formula; system; functional; remark; log10 of the net rate per site in s⁻¹ at 150 °C, for this reaction in the absence of competing ones; log10 of the net rate per site in s⁻¹ at 250 °C, for this reaction in the absence of competing ones; log10 of the net rate per site in s⁻¹ at 350 °C, for this reaction in the absence of competing ones; log10 of the net rate per site in s⁻¹ at 450 °C, for this reaction in the absence of competing ones
bare Rh(111) surface; reaction RuO4 → RuO3* + O*, 0.99 nm² slab cell, gas phase at 10 Pa; transition-state theory on rev-vdW-DF2//r2SCAN+rVV10; "this method missed its lab check on sticking probabilities; a bond of the adsorbed molecule is much longer than in the gas; a higher saddle may lie on the way; a lower path may exist; its electronic state is in doubt; r2SCAN+rVV10's magnetism here may be an artefact"; 4.3; 4.3; 4.2; 4.2